Calculated properties

Formula, Symmetry, Method, Computed band gap E_g [eV]
tetragonal Zn3BeSe4 (zinc beryllium selenide), I-42m, evGW0, 3.55
rhombohedral Sr6CdZrB6O18, R-3, HSE, 5.80
tetragonal NiNbO4 (nickel niobium oxide), I41md, HSE, 2.14
chalcopyrite BeSiAs2, I-42d, HSE, 1.65
LiSr3SbO6, R-3c, r²SCAN+rVV10, 4.04
CaSb2Te4, R-3m, HSE, 0.87
triclinic Al11O15N, P1, r²SCAN, 5.05
orthorhombic Na5AsSe4Br2, Amm2, HSE, 2.18
triclinic GdCuW2O8 (gadolinium copper tungsten oxide), P-1, r²SCAN+U, 1.61
monoclinic LaCN2Cl, P21/m, r²SCANh, 4.54
Hg8Se7S, F-43m, HSE, 0.00
hexagonal Li8SiO6, P63cm, r²SCAN+rVV10, 5.37